Computed values

According to PET-OMat-S (machine-learned potential), AgPt2Y2 [#71] (remark: without LO-TO splitting) has a highest phonon wavenumber at q = 0 (without LO–TO splitting) of 187 cm-1.
According to r²SCAN, InTlCaBr2Cl2 [#8] has an average high-frequency dielectric constant of 3.665 and an orientationally averaged refractive index in the long-wavelength limit of 1.915.
According to r²SCAN, La3AsP [#12] has an E_f of -1.41 eV per atom.
At the HSE level, Zn3Mg3GeO8 [#12] shows a theoretical energy gap of 3.94 eV.